## thermal Rh ALD on Rh(211) with [Rh(hfac)(CO)2] as precursor and NH3 as co-reactant, doses: 10 Pa for 2 s then 100 Pa for 10 s, with 5 s purges, hfac: hexafluoroacetylacetonate
a mean-field microkinetic model on RPBE//rev-vdW-DF2 (worse than guessing on published processes) results
remark: this model missed its lab check; every site acts as a step edge in the model; the precursor already loosens a ligand as it lands; the model has no sink for the precursor's carbon, so any that stays limits growth; no growth of Rh, with solid C favoured; that may be false, as this functional puts deposition too far uphill; not yet steady
net GPC (Rh, 100 °C): 0.012 atoms/nm²